Computed values

Q: What does LAK ΔSCF on r²SCAN geometries give for a Ga atom (neighbours O at 1.82, 1.84, 1.86 and 1.87 Å; nearest metal Zn at 2.98 Å; 1.94 Å from the defect) at an O vacancy (charge +2; the missing O was bonded to 1 In and 2 Ga; nearest metals Ga at 1.9 Å, Ga at 2.2 Å, In at 2.3 Å, Zn at 2.8 Å and Zn at 2.9 Å) in amorphous InGaZnO4 (remark: not checked against measurements; a learned potential made the glass; without the cell's charged background, about 0.2 eV higher per unit of positive charge)?
A: The Ga 2p chemical shift in binding energy, referenced to the average of all Ga sites in the defect-free film is 0.15 eV.

Task: estimate the r²SCAN ΔSCF result for S on O's site next to interstitial H in beta-Ga2O3 (space group C2/m) (charge +1, on the O site with 3 Ga at 1.84 to 1.94 Å, atom: Ga with 3 O at 1.81 to 1.86 Å and 1 S at 2.19 Å, 2.2 Å from the defect) (remark: such values missed their lab check, which had only other elements).
Answer: Ga 2p core-level shift relative to the same site in the perfect crystal 0.43 eV, Ga 2p core-level shift with respect to the site-averaged pristine bulk value 0.48 eV, initial-state contribution to the Ga 2p core-level shift relative to the same site in the perfect crystal 0.71 eV and screening contribution to the Ga 2p binding-energy shift with respect to the corresponding site in the pristine crystal -0.28 eV

Q: What does HSE06 ΔSCF on r²SCAN geometries give for a Ga atom (with a share of the trapped electrons; neighbours O at 1.87, 1.90 and 1.91 Å; nearest metal Zn at 2.51 Å; 3.59 Å from the defect) at an O vacancy holding one H (charge -1; as H on metal; the missing O was bonded to 2 In, 1 Ga and 1 Zn; nearest metals In at 2.0 Å, In at 2.2 Å, Ga at 2.2 Å, Zn at 2.3 Å and Ga at 3.5 Å) in amorphous multicomponent oxide with In, Ga and Zn cations in a mole ratio of 1:3:2 (remark: not checked against measurements; a learned potential made the glass; metals trap two of the electrons, and in HSE06 such forms are almost never as stable as charge +1; without the cell's charged background, about 0.2 eV higher per unit of positive charge)?
A: The Ga 2p chemical shift in binding energy, referenced to the average of all Ga sites in the defect-free film is 0.08 eV.